DFT results

| compound | space group | case | theory | net spin magnetisation per cell [Bohr magnetons] | maximum site-projected spin moment [Bohr magnetons] |
|---|---|---|---|---|---|
| Bi2CaO6Sn | No. 146 | Ga incorporated on the Sn sublattice, 1 out of 4 | TM | 1 | 0.046 |
| Cs2SiF6 | Fm-3m | In substituting for Si, 1 in 4 | r2SCAN | 1 | 0.128 |